| Formula | Symmetry | Case | Theory | Result |
|---|---|---|---|---|
| intermetallic Mn$_{3}$Pt$_{5}$ | Cmmm, No. 65 | (110) face | r2SCAN | specific surface energy 2.07 J/m2 |
| ZnGa2GeAs4 | I-42m | - | r2SCAN | formation energy -0.34 eV atom⁻¹ |
| Zn$_{3}$Mo$_{2}$O$_{9}$ (zinc molybdenum oxide) | Cmcm, No. 63 | non-spin-polarized | r2SCAN | formation energy -1.92 eV atom⁻¹ |
| B1 YP | - | - | r2SCAN | magnetic moment 0.00 μB/atom |
| AgAlGeTe$_{4}$ | I$\bar{4}$, No. 82 | - | an optimally tuned hybrid with spin-orbit coupling | calculated bandgap energy 1.13 eV |
| Ba$_{2}$CaSi$_{4}$P$_{6}$ | P2$_{1}$/m, No. 11 | non-spin-polarized | r2SCAN | average volume per atom 23.2 Å3/atom |
| ordered Sn$_{0.75}$Ge$_{0.25}$ | P$\bar{4}$m2, No. 115 | - | r2SCAN | average volume per atom 32.0 Å3/atom |
| intermetallic PrRhIn | P$\bar{6}$2m, No. 189 | - | r2SCAN | mass density 8.73 g/cc; energy relative to competing phases 7 meV atom⁻¹; density of states at the Fermi energy 0.74 per eV per atom |